Simulation summary

Calculations on a freestanding sheet of BiSbSe3 [R3m] (1-layer) with PBE+D3(BJ) yield a mean distance to the nearest neighbour of 2.860 Å, a height between the outermost atoms of 6.976 Å and a lattice constant a of 4.063 Å.